At the r2SCAN+DMFT at 600 K with no U on the anions level, MgVO<sub>3</sub> (Cmcm, no. 63) shows a R(633 nm) from DMFT of 11 %.